Simulation summary

We ran r2SCAN meta-GGA on a SrCu$_{2}$O$_{3}$(110) slab [Cmmm, orthorhombic] (top layer a half layer of Sr, then O, from the bulk band edges) and found that its E$_{vac}$ − E$_{CBM}$ is 2.3 eV.
When a Pb$_{9}$O$_{4}$Br$_{10}$(100) slab [P4/n, tetragonal] (top layer Br, then Br and Pb, from the bulk band edges) is calculated with r²SCAN+rVV10, the E$_{vac}$ − E$_{CBM}$ is 3.2 eV.
When an Ag$_{2}$Cu(NO$_{3}$)$_{4}$(100) slab [P$\bar{1}$, triclinic] (top layer a half layer of O, then NO (out of NO$_{3}$) and O, from the bulk band edges) is calculated with HSE06 hybrid DFT, the E$_{vac}$ − E$_{CBM}$ is 5.0 eV.
We ran HSE06 hybrid DFT on a ScNbCo$_{2}$Bi$_{2}$(010) slab [Pmn2$_{1}$, orthorhombic] (top layer ScBi, then Co, from the bulk band edges) and found that its E$_{vac}$ − E$_{CBM}$ is 3.0 eV.
When a BaAl$_{4}$O$_{7}$(100) slab [Pmn2$_{1}$, orthorhombic] (top layer BaO, then Al, from the bulk band edges) is calculated with HSE06 hybrid DFT, the E$_{vac}$ − E$_{CBM}$ is 0.6 eV.
When a Ba$_{7}$SrTi$_{8}$O$_{24}$(100) slab [I4mm, tetragonal] (top layer Ti$_{8}$O$_{16}$, then Ba$_{7}$SrO$_{8}$, from the bulk band edges) is calculated with r2SCAN meta-GGA, the E$_{vac}$ − E$_{CBM}$ is 4.4 eV.
When a SrEr$_{2}$O$_{4}$(001) slab [Pnma, orthorhombic] (top layer O, then O and Sr, from the bulk band edges) is calculated with HSE06 hybrid DFT (remark: 4f levels left out), the E$_{vac}$ − E$_{CBM}$ is 1.0 eV.
We ran r2SCAN meta-GGA on a Sr$_{2}$Cu$_{2}$CoO$_{2}$Se$_{2}$(101) slab [I4/mmm, tetragonal] (top layer a half layer of Sr, then Cu, from the bulk band edges) and found that its E$_{vac}$ − E$_{CBM}$ is 2.0 eV.
We ran r²SCAN+rVV10 on the (001) surface of C10H8Br4CdN2 [P21/c] (ending in H over H, from the bulk band edges) and found that its E$_{vac}$ − E$_{CBM}$ is 2.6 eV.
When a Na$_{5}$WO$_{4}$N(100) slab [Cmc2$_{1}$, orthorhombic] (top layer 2 Na, then 2 O, from the bulk band edges) is calculated with HSE06 hybrid DFT, the E$_{vac}$ − E$_{CBM}$ is -0.5 eV.
We ran r2SCAN meta-GGA on an yttrium disilicate(010) slab [Pnma, orthorhombic] (top layer Y, then 2 O, from the bulk band edges) and found that its E$_{vac}$ − E$_{CBM}$ is -1.4 eV.
We ran r²SCAN+rVV10 on the (010) surface of Cd3Zn2TeSe4 [Imm2] (ending in Se over Zn, from the bulk band edges) and found that its E$_{vac}$ − E$_{CBM}$ is 4.7 eV.
When ZrO2 (phase not stated) is measured, the electron affinity is 2.4 eV. We ran HSE06 hybrid DFT on an orthorhombic-I zirconia(010) slab (top layer O, then Zr, O and O, from the bulk band edges) and found that its E$_{vac}$ − E$_{CBM}$ is 3.1 eV.
We ran HSE06 hybrid DFT on a Zr$_{2}$Ni$_{2}$GaBi(112) slab [I$\bar{4}$2d, tetragonal] (top layer GaBi, then 2 Ni, from the bulk band edges) and found that its E$_{vac}$ − E$_{CBM}$ is 4.5 eV.
When a La$_{3}$CoAlS$_{7}$(10$\bar{1}$0) slab [P6$_{3}$, hexagonal] (top layer S, then 2 Co, from the bulk band edges) is calculated with r2SCAN meta-GGA, the E$_{vac}$ − E$_{CBM}$ is 5.4 eV.
We ran HSE06 hybrid DFT on a strontium pyroniobate(010) slab [Cmc2$_{1}$, orthorhombic] (top layer O, then Sr, O and Nb, from the bulk band edges) and found that its E$_{vac}$ − E$_{CBM}$ is 3.4 eV.